Calculated properties

According to ωB97M-V/SMD//B3LYP-D4, the Nb-N bond-breaking reaction in wet etching of an oxidized niobium nitride surface (modeled as the cluster NbO(OH)₂-NHNbO(OH)₂) by aqueous OH⁻ (hydrolysis reaction, 3 additional explicit waters, etchant concentration 1 mol/L) (remark: this method missed its lab check; the metal has fewer neighbors than in many solids, so may react far more easily than its film; the metal may hold too few waters; ωB97M-V's barriers on metals are below measured ones; forms with a further bridge, which can be much lower, were left out) has a gas-phase electronic energy component of the Gibbs free energy of activation at 25 °C of 66.3 kJ mol⁻¹, a continuum solvation contribution to the Gibbs energy of activation at 25 °C of -1.9 kJ mol⁻¹, a vibrational zero-point term in the activation Gibbs energy at T = 25 °C of -6.7 kJ mol⁻¹, a thermal enthalpy contribution to the Gibbs free energy of activation at 25 °C of 1.3 kJ mol⁻¹ and a −TΔS contribution to ΔG‡ at 25 °C of -4.5 kJ mol⁻¹.
According to ωB97M-V/SMD//B3LYP-D4, the aqueous cleavage of the B-F bond of [B(OH)2F-F]⁻ by water (3 further explicit waters, in pure water, dissociative path) (remark: this method missed its lab check) has a gas-phase electronic energy component of the Gibbs free energy of activation at 25 °C of -54.9 kJ mol⁻¹, a continuum solvation contribution to the Gibbs energy of activation at 25 °C of 61.7 kJ mol⁻¹, a vibrational zero-point term in the activation Gibbs energy at T = 25 °C of 8.5 kJ mol⁻¹, a thermal enthalpy contribution to the Gibbs free energy of activation at 25 °C of -2.1 kJ mol⁻¹ and a −TΔS contribution to ΔG‡ at 25 °C of 44.9 kJ mol⁻¹.
According to ωB97M-V/SMD//B3LYP-D4, the Si–Ge bond-breaking step for Si(OSiH₃)(GeH₃)₂-GeH₃ + OH⁻ in aqueous solution (cluster model of the SiGe underlying the native oxide) (explicit solvation by 3 further H2O, 1 mol dm⁻³ etchant, by an associative mechanism) (remark: this method missed its lab check; rough, as its top isn't a saddle; ωB97M-V's barriers for Ge and SiGe are far above those from measured etch rates) has a gas-phase electronic energy component of the Gibbs free energy of activation at 25 °C of -34.9 kJ mol⁻¹, a continuum solvation contribution to the Gibbs energy of activation at 25 °C of 6.0 kJ mol⁻¹, a vibrational zero-point term in the activation Gibbs energy at T = 25 °C of 9.2 kJ mol⁻¹, a thermal enthalpy contribution to the Gibbs free energy of activation at 25 °C of 1.1 kJ mol⁻¹ and a −TΔS contribution to ΔG‡ at 25 °C of 53.1 kJ mol⁻¹.
At the ωB97M-V/SMD//B3LYP-D4 level, the aqueous cleavage of the Si-O bond of Si(OH)-O at a bridgehead of the cage Si(OSiH2O)3SiH (a cluster model of SiO2) by water (+3 explicit H2O, pure H2O, associative) (remark: this method missed its lab check) shows a gas-phase electronic energy component of the Gibbs free energy of activation at 25 °C of 59.6 kJ mol⁻¹, a continuum solvation contribution to the Gibbs energy of activation at 25 °C of -23.9 kJ mol⁻¹, a vibrational zero-point term in the activation Gibbs energy at T = 25 °C of 3.4 kJ mol⁻¹, a thermal enthalpy contribution to the Gibbs free energy of activation at 25 °C of -5.4 kJ mol⁻¹ and a −TΔS contribution to ΔG‡ at 25 °C of 59.8 kJ mol⁻¹.
According to ωB97M-V/SMD//B3LYP-D4, aqueous Si–N cleavage of the SiF₃-NHSiH₃ cluster model of SiN_x with water as the reactant and HF as the promoter (explicit solvation by 3 further H2O, 1 mol dm⁻³ etchant, by an associative mechanism) (remark: this method missed its lab check; another path, with a much lower barrier, may be taken instead; rough, as its top isn't a saddle; ωB97M-V's Si-N barriers are far below those from measured etch rates) has a gas-phase electronic energy component of the Gibbs free energy of activation at 25 °C of -32.9 kJ mol⁻¹, a continuum solvation contribution to the Gibbs energy of activation at 25 °C of 6.6 kJ mol⁻¹, a vibrational zero-point term in the activation Gibbs energy at T = 25 °C of 5.9 kJ mol⁻¹, a thermal enthalpy contribution to the Gibbs free energy of activation at 25 °C of 3.1 kJ mol⁻¹ and a −TΔS contribution to ΔG‡ at 25 °C of 47.7 kJ mol⁻¹.
At the ωB97M-V/SMD//B3LYP-D4 level, the cleavage of the Si-O bond in the hydrogen silsesquioxane model cluster SiH(OH)₂-OSiH₃ by aqueous OH⁻ (explicit solvation by 3 further H2O, 1 mol dm⁻³ etchant, by an associative mechanism) (remark: this method missed its lab check) shows a gas-phase electronic energy component of the Gibbs free energy of activation at 25 °C of 45.4 kJ mol⁻¹, a continuum solvation contribution to the Gibbs energy of activation at 25 °C of 9.5 kJ mol⁻¹, a vibrational zero-point term in the activation Gibbs energy at T = 25 °C of -5.3 kJ mol⁻¹, a thermal enthalpy contribution to the Gibbs free energy of activation at 25 °C of -2.5 kJ mol⁻¹ and a −TΔS contribution to ΔG‡ at 25 °C of 4.4 kJ mol⁻¹.
At the ωB97M-V/SMD//B3LYP-D4 level, the aqueous cleavage of the Si-O bond of Si-OH at a corner of the cube Si8O12, whose other corners bear H (a cluster model of SiO2) by HF2⁻ (3 further explicit waters, etchant at 1 mol/L, associative path) (remark: this method missed its lab check) shows a gas-phase electronic energy component of the Gibbs free energy of activation at 25 °C of -68.9 kJ mol⁻¹, a continuum solvation contribution to the Gibbs energy of activation at 25 °C of 51.9 kJ mol⁻¹, a vibrational zero-point term in the activation Gibbs energy at T = 25 °C of 14.4 kJ mol⁻¹, a thermal enthalpy contribution to the Gibbs free energy of activation at 25 °C of 1.1 kJ mol⁻¹ and a −TΔS contribution to ΔG‡ at 25 °C of 55.6 kJ mol⁻¹.
According to ωB97M-V/SMD//B3LYP-D4, the wet-etch step in which aqueous OH⁻ breaks the Si-O bond of the SiO₂ cluster model Si(OSiH₃)₃-OSiH₃ (explicit solvation by 3 further H2O, 1 mol dm⁻³ etchant, by an associative mechanism) (remark: this method missed its lab check) has a gas-phase electronic energy component of the Gibbs free energy of activation at 25 °C of -98.0 kJ mol⁻¹, a continuum solvation contribution to the Gibbs energy of activation at 25 °C of 68.0 kJ mol⁻¹, a vibrational zero-point term in the activation Gibbs energy at T = 25 °C of 16.4 kJ mol⁻¹, a thermal enthalpy contribution to the Gibbs free energy of activation at 25 °C of -6.3 kJ mol⁻¹ and a −TΔS contribution to ΔG‡ at 25 °C of 74.1 kJ mol⁻¹.